Computed values

| crystal | space group | theory | avg. Im ε_inter for λ from 800 to 2500 nm |
|---|---|---|---|
| manganese nitride Mn2N | C2/m | DFT (r2SCAN) | 21 |
| tantalum molybdenum boride TaMo2B4 | Immm | DFT (r2SCAN) | 56 |
| ordered Ba0.5Ca0.5PtSn2 | Amm2 | DFT (r2SCAN) | 22 |
| barium yttrium magnesium selenide Ba3Y3MgSe8 | R-3m | r2SCAN+rVV10 | 0.38 |
| uranium iridium silicide UIr2Si2 | I4/mmm | DFT (r2SCAN) | 27 |
| zirconium nickel silicide Zr2NiSi3 | Fmmm | DFT (r2SCAN) | 36 |
| ZrRhPtAu intermetallic | Pmmm | DFT (r2SCAN) | 14 |
| Zr5Si3 | I4/mcm | DFT (r2SCAN) | 39 |
| Ag9Au2Sn intermetallic | P4/mmm | DFT (r2SCAN) | 31 |
| Ca2PtAu2 intermetallic | C2/m | DFT (r2SCAN) | 25 |
| WNi2 | Immm | DFT (r2SCAN) | 32 |
| NbBi2 | I4/mcm | r2SCAN+rVV10 | 40 |
| Sr2Ag4BiSb3 | P-4m2 | r2SCAN+rVV10 | 12 |
| RhAu5Zn6 intermetallic | Immm | DFT (r2SCAN) | 40 |
| lanthanum palladium germanide La3Pd4Ge4 | Immm | DFT (r2SCAN) | 32 |
| NiIrPt2 | Cmmm | DFT (r2SCAN) | 58 |